Computed values

We ran HSE06 on r2SCAN geometries on a Ga atom (bonded to 4 O; 3.02 Å from the defect) at interstitial H (charge +1; as a hydroxyl; nearest metals Ga at 2.4 Å, Ga at 2.4 Å, Ga at 2.8 Å, Ga at 3.0 Å and Ga at 3.1 Å) in a-GaZnO (Ga:Zn = 5:1) (remark: such values missed their lab check; a learned potential made the glass; the sign means little, as η is near 1) and found that its ⁷¹Ga NMR quadrupolar coupling parameter C_Q is -18.8 MHz.
We ran HSE06 on r2SCAN geometries on a Ga atom (bonded to 4 O; 3.17 Å from the defect) at interstitial H (charge -1; as a hydroxyl; nearest metals Ga at 2.5 Å, Zn at 2.5 Å, Zn at 2.5 Å, Ga at 3.0 Å and Ga at 3.0 Å) in a-GaZnO (Ga:Zn = 2:1) (remark: such values missed their lab check; a learned potential made the glass; metals trap two of the electrons; includes a lasting rearrangement of the glass) and found that its ⁷¹Ga NMR quadrupolar coupling parameter C_Q is 34.1 MHz.
When a Ga atom (bonded to 5 O; 3.94 Å from the defect) at an O vacancy holding one H (charge -1; as H on metal; the missing O was bonded to 2 Ga and 1 Zn; nearest metals Zn at 1.6 Å, Ga at 1.7 Å, Ga at 1.9 Å, Ga at 3.2 Å and Ga at 3.2 Å) in non-crystalline In–Ga–Zn oxide with [In]:[Ga]:[Zn] = 1:4:1 is calculated with LAK on r2SCAN geometries (remark: such values missed their lab check; a learned potential made the glass; metals trap two of the electrons, and in HSE06 such forms are almost never as stable as charge +1), the ⁷¹Ga NMR quadrupolar coupling parameter C_Q is 9.9 MHz.
We ran r2SCAN on a Ga atom (bonded to 5 O; 2.53 Å from the defect) at an O vacancy (charge 0; the missing O was bonded to 1 In and 2 Ga; nearest metals In at 1.4 Å, Ga at 1.5 Å, Ga at 2.5 Å, In at 3.4 Å and Ga at 3.6 Å) in a-InGaO (In:Ga = 1:5) (remark: such values missed their lab check; a learned potential made the glass) and found that its ⁷¹Ga NMR quadrupolar coupling parameter C_Q is -24.3 MHz and its EFG asymmetry parameter η is 0.77.
We ran LAK on r2SCAN geometries on a Ga atom (bonded to 5 O; 2.95 Å from the defect) at interstitial H (charge -1; as H on metal; nearest metals In at 2.0 Å, In at 2.0 Å, Ga at 3.0 Å, Ga at 3.2 Å and In at 3.5 Å) in amorphous In-Ga oxide (In:Ga = 2:1) (remark: such values missed their lab check; a learned potential made the glass; usually not the lowest form at this charge; includes a lasting rearrangement of the glass) and found that its ⁷¹Ga NMR quadrupolar coupling parameter C_Q is -28.5 MHz.
We ran r2SCAN on a Ga atom (bonded to 6 O; 3.31 Å from the defect) at interstitial H (charge -1; as H on metal; nearest metals Ga at 1.5 Å, Ga at 2.4 Å, Ga at 2.8 Å, Ga at 3.1 Å and Ga at 3.3 Å) in non-crystalline In–Ga–Zn oxide with [In]:[Ga]:[Zn] = 2:3:1 (remark: such values missed their lab check; a learned potential made the glass; usually not the lowest form at this charge; includes a lasting rearrangement of the glass) and found that its ⁷¹Ga NMR quadrupolar coupling parameter C_Q is -13.0 MHz and its EFG asymmetry parameter η is 0.26.
We ran HSE06 on r2SCAN geometries on a Ga atom (neighbours O at 1.80, 1.82, 1.90 and 1.99 Å; nearest metal Ga at 2.97 Å; 2.1 Å from the defect) at an O vacancy (charge +2; the missing O was bonded to 1 In and 2 Ga; nearest metals Ga at 2.1 Å, Ga at 2.2 Å, In at 2.9 Å, In at 3.3 Å and Ga at 3.4 Å) in a-InGaO (In:Ga = 1:2) (remark: such values missed their lab check; a learned potential made the glass; the sign means little, as η is near 1) and found that its ⁷¹Ga NMR quadrupolar coupling parameter C_Q is -30.2 MHz and its EFG asymmetry parameter η is 0.89.
We ran LAK on r2SCAN geometries on a Ga atom (neighbours O at 1.86, 1.90 and 1.91 Å; H at 1.56 Å; nearest metal Ga at 2.93 Å; 1.56 Å from the defect) at an O vacancy holding one H (charge -1; as H on metal; the missing O was bonded to 1 Ga and 3 Zn; nearest metals Ga at 1.8 Å, Zn at 2.6 Å, Zn at 2.6 Å, Zn at 2.7 Å and Ga at 2.8 Å) in a-GaZnO (Ga:Zn = 1:1) (remark: such values missed their lab check; a learned potential made the glass; metals trap two of the electrons; includes a lasting rearrangement of the glass; the sign means little, as η is near 1) and found that its ⁷¹Ga NMR quadrupolar coupling parameter C_Q is 18.1 MHz and its EFG asymmetry parameter η is 0.96.
When a Ga atom (bonded to 4 O at 1.82 to 1.87 Å) (the higher in coupling of 2 such) in non-crystalline In–Ga–Zn oxide with [In]:[Ga]:[Zn] = 3:2:1 (defect-free, melt-quenched sample 4) is calculated with r2SCAN (remark: such values missed their lab check; a learned potential made the glass), the ⁷¹Ga NMR quadrupolar coupling parameter C_Q is 16.8 MHz and the EFG asymmetry parameter η is 0.42.
When a Ga atom (bonded to 4 O at 1.81 to 1.88 Å) (the highest in coupling of 3 such) in non-crystalline In–Ga–Zn oxide with [In]:[Ga]:[Zn] = 1:3:2 (defect-free, melt-quenched sample 6) is calculated with r2SCAN (remark: such values missed their lab check; a learned potential made the glass), the ⁷¹Ga NMR quadrupolar coupling parameter C_Q is 19.4 MHz and the EFG asymmetry parameter η is 0.73.
We ran r2SCAN on a Ga atom (bonded to 5 O at 1.88 to 2.07 Å) in a-InGaO (In:Ga = 1:1) (defect-free, melt-quenched sample 8) (remark: such values missed their lab check; a learned potential made the glass) and found that its ⁷¹Ga NMR quadrupolar coupling parameter C_Q is -21.3 MHz and its EFG asymmetry parameter η is 0.57.
We ran LAK on r2SCAN geometries on a Ga atom (bonded to 5 O; 3.46 Å from the defect) at interstitial H (charge -1; as a hydroxyl; nearest metals Zn at 2.6 Å, In at 2.8 Å, Ga at 2.8 Å, In at 2.8 Å and Zn at 2.9 Å) in amorphous In-Ga-Zn oxide (In:Ga:Zn = 3:1:2) (remark: such values missed their lab check; a learned potential made the glass; it may ionize in a larger cell; metals trap two of the electrons, and in HSE06 such forms are almost never as stable as charge +1) and found that its ⁷¹Ga NMR quadrupolar coupling parameter C_Q is -7.0 MHz.
We ran LAK on r2SCAN geometries on a Ga atom (bonded to 4 O; to 5 O without the defect; 2.13 Å from the defect) at an O vacancy (charge +2; the missing O was bonded to 2 In, 1 Ga and 1 Zn; nearest metals Ga at 2.1 Å, In at 2.3 Å, Zn at 2.6 Å, In at 3.1 Å and Zn at 3.3 Å) in amorphous In-Ga-Zn oxide (In:Ga:Zn = 1:2:1) (remark: such values missed their lab check; a learned potential made the glass) and found that its ⁷¹Ga NMR quadrupolar coupling parameter C_Q is -18.4 MHz.
We ran HSE06 on r2SCAN geometries on a Ga atom (bonded to 5 O; 2.59 Å from the defect) at interstitial H (charge -1; as a hydroxyl; nearest metals Ga at 2.4 Å, Ga at 2.5 Å, Ga at 2.6 Å, Ga at 2.6 Å and Ga at 2.9 Å) in Ga2O3 (amorphous) (remark: such values missed their lab check; a learned potential made the glass; metals trap two of the electrons; includes a lasting rearrangement of the glass) and found that its ⁷¹Ga NMR quadrupolar coupling parameter C_Q is 24.1 MHz.
When a Ga atom (bonded to 5 O; 3.85 Å from the defect) at an O vacancy holding one H (charge +1; as H on metal; the missing O was bonded to 1 Ga and 3 Zn; nearest metals Zn at 2.0 Å, Zn at 2.2 Å, Ga at 2.3 Å, Zn at 2.7 Å and Zn at 3.3 Å) in non-crystalline In–Ga–Zn oxide with [In]:[Ga]:[Zn] = 2:1:2 is calculated with LAK on r2SCAN geometries (remark: such values missed their lab check; a learned potential made the glass), the ⁷¹Ga NMR quadrupolar coupling parameter C_Q is -13.8 MHz.